## 3R-MoSe₂, 2D sheet, thickness 1 layer
PET-MAD-S 1.6 (machine-learned potential) results
remark: doubtful: it includes the strain energy of another functional's geometry
formation energy per atom: -0.7 eV/atom